Calculated properties

[hybrid DFT (HSE06)] 4H-silicon carbide [P6_3mc], B-for-Si substitution complexed with interstitial C, 4H polytype, charge 0, spin 1/2, on the hexagonal site of Si, about Cs symmetry, nucleus: C with 4 Si at 1.87 to 1.89 Å, 4.29 Å from the atom with the most spin, mean of 2 alike: principal ¹³C hyperfine coupling constant of smallest magnitude = 9.82 MHz, ¹³C hyperfine tensor eigenvalue with the second-largest absolute value = 9.86 MHz, largest-magnitude principal value of the ¹³C hyperfine tensor = 13.5 MHz, part of the ¹³C hyperfine constant a_iso due to core-electron spin polarization = -0.92 MHz